Sr₂IrAuC (#123) / r2SCAN meta-GGA / average partial charge on strontium by Bader partitioning 1.44 e / average partial charge on iridium by Bader partitioning -0.57 e / average partial charge on gold by Bader partitioning -1.07 e / average partial charge on carbon by Bader partitioning -1.23 e